{"formula": "gaseous TaO(OH)(OtBu)2", "case": "name: bis(tert-butoxo)(hydroxo)oxotantalum", "xc": "binary-encounter-Bethe (BEB) theory on Hartree-Fock orbitals with an ωB97M-V threshold", "remark": "not checked against measurements", "total electron-impact ionization cross section at 100 eV [Å²]": 29.2, "total electron-impact ionization cross section at 200 eV [Å²]": 24.1, "total electron-impact ionization cross section at 500 eV [Å²]": 14.6, "total electron-impact ionization cross section at 1000 eV [Å²]": 8.94}
{"formula": "elemental rhodium (Rh)", "sg": "No. 225", "case": "(7 5 -1) surface, unreconstructed, vicinal to (110)", "xc": "RPBE on rescaled PBEsol geometries", "remark": "not checked against measurements", "work function [eV]": 4.44}
{"formula": "vanadium trialuminide (VAl₃)", "sg": "No. 139", "case": "D022 structure, in shear on (001) along [010], other stresses relaxed", "xc": "RPBE", "remark": "the same calculation in r2SCAN missed its lab check; in r2SCAN an instability sets in before the peak", "ideal shear strength (first peak of the true stress) [GPa]": 15.9}
{"formula": "bulk crystalline CuCl", "sg": "F-43m", "case": "etch reaction CuCl(s) + 2 PMe3(g) → CuCl(PMe3)2(g)", "xc": "r²SCAN+rVV10", "overall reaction energy per atom removed [eV]": -0.94}
{"formula": "solid Zn(C8H14NO)2 (C8H14NO has SMILES CC([O-])=CC(C)=NC(C)C)", "case": "molecular crystal, space group Iba2, 4 formula units per primitive cell", "xc": "rev-vdW-DF2", "mean Zn-O bond length [Å]": 1.979, "mean Zn-N bond length [Å]": 1.991, "shortest intermolecular C-H contact [Å]": 2.73, "shortest intermolecular H-H contact [Å]": 2.23, "shortest intermolecular C-C contact [Å]": 3.40, "shortest intermolecular Zn-C contact [Å]": 4.39}
{"formula": "Si-N bond-breaking reaction in wet etching of silicon nitride by aqueous HF plus H₃O⁺ (cluster model SiF₃-NHSi(NH₂)₃)", "case": "3 further explicit waters, etchant at 1 mol/L, its parts already together, associative path", "xc": "PBE0-D3(BJ)/SMD//B3LYP-D4", "remark": "this method missed its lab check; ωB97M-V's Si-N barriers are far below those from measured etch rates", "Gibbs energy barrier at 25 °C (largest rise from the reactants or any minimum reached first) [kJ/mol]": 35.3, "log10 of the Eyring rate per bond in s⁻¹ (25 °C, 1 mol/L of preassociated etchant)": 6.6}
{"formula": "gas-phase dissociation CrO2H(NMe2) → CrO2(NMe2) + H", "xc": "PBE0-D3(BJ)//ωB97X-D3(BJ)", "remark": "not checked against measurements; the double hybrid and the other functionals disagree", "bond dissociation energy at 0 K [eV]": 2.16}
{"formula": "rhombohedral barium metatitanate", "case": "substitutional Bi impurity at the Ti site, with the pure elements as reservoirs", "xc": "r²SCAN with HSE06 band edges", "remark": "not checked against measurements", "formation energy with Fermi level in mid gap [eV]": 7.78, "most stable charge with Fermi level in mid gap [e]": 1}
{"formula": "rearranged form of bare β-Si3N4(0001)", "case": "one impact of a neutral 25 eV Br atom, incident along the normal, aimed at a point 0.1 Å from the highest Si atom, on a line that passes 0.10 Å from Si 0.6 Å below the top and 1.66 Å from N at the top, slab at 0 K, at the moment of the greatest force on the projectile", "xc": "RPBE on r²SCAN geometries", "remark": "not checked against measurements; one trajectory, not a mean", "potential energy (relative to the slab at rest and the projectile far away) [eV]": 10.34}
{"formula": "hexagonal lanthanum sesquioxide", "case": "pair made of a substitutional F impurity at the O site and a substitutional Hf impurity at the La site, charge -1, spin 1/2, on the O site with 6 La at a mean 2.73 Å, about C1 symmetry, nucleus: La with 7 O at 2.32 to 2.73 Å, 3.85 Å from the atom with the most spin", "xc": "PBEsol on HSE06 geometries", "remark": "the cell is far too small for this state", "net spin on the atom (in its Voronoi cell) [electrons]": 0.006}
{"formula": "reaction Ni(dmap)2* → Ni(CH3N(CH3)CHCH(CH3)O)(dmap)* + H* on Ni/Si-terminated NiSi(111) precovered with 7.8 Ni per nm²", "case": "1.54 nm² cell, dmap: 1-dimethylamino-2-propoxide", "xc": "harmonic transition-state theory on rev-vdW-DF2", "remark": "this method missed its lab check on clean surfaces' barriers; may be too fast, as any rise to the separated fragments isn't counted", "log10 of the forward rate constant in s⁻¹ (200 °C)": -2.4, "log10 of the forward rate constant in s⁻¹ (300 °C)": 0.3, "log10 of the forward rate constant in s⁻¹ (400 °C)": 2.2, "log10 of the reaction probability per collision from the gas (300 °C)": 0.0}
{"formula": "(Sr, Hf) co-doped layered hexagonal GaN with 4.17% Sr and 4.17% Hf on the cation sites, layers held flat", "case": "stress-free, one quasi-random Ga44Sr2Hf2N48 cell", "xc": "r2SCAN", "remark": "not checked against measurements", "lattice constant a [Å]": 3.358, "lattice constant c [Å]": 4.772}
{"formula": "single Mo adatom on a free-standing pristine 1T-SnS₂ monolayer", "xc": "rev-vdW-DF2 on r²SCAN+rVV10 geometries", "remark": "not checked against measurements; assumes that the spin changes freely; a lower state that displaces an atom of the sheet isn't counted", "barrier to pass through the sheet from its deepest site [eV]": 1.92}
{"formula": "a single W adatom on Mo(110) with Au in a quarter of its top layer", "xc": "r²SCAN+rVV10", "remark": "this method missed its lab check on metal adatoms; the adatom is metastable, as it's lower once it enters or rearranges the surface; the added element's arrangement is assumed", "adsorption energy from the free atom (negative if bound) [eV]": -6.476}
{"formula": "gas-phase protolysis Pt(CH3)CpF2 + HF → PtCpF3 + CH4", "xc": "CCSD(T)//ωB97X-D3(BJ)", "remark": "the same calculation in ωB97M-V missed its lab check on transition metals' reaction enthalpies", "reaction enthalpy at 298 K [kJ/mol]": 73.0}
{"formula": "As vacancy in the interfacial region of pseudomorphic Al₀.₂₅Ga₀.₇₅As on GaAs(001)", "case": "2.1 Å into the Al0.25Ga0.75As from interface 1, at a site bonded to 1 Al + 3 Ga", "xc": "HSE06", "remark": "one site in one model; one charge is only metastable; this method missed its lab check", "transition level above valence band of GaAs (+3/+1) [eV]": -0.13, "transition level below conduction band of GaAs (+3/+1) [eV]": 1.38, "transition level above valence band of Al0.25Ga0.75As (+3/+1) [eV]": 0.00, "transition level below conduction band of Al0.25Ga0.75As (+3/+1) [eV]": 1.57, "transition level above valence band of GaAs (+2/+1) [eV]": -0.30, "transition level below conduction band of GaAs (+2/+1) [eV]": 1.55}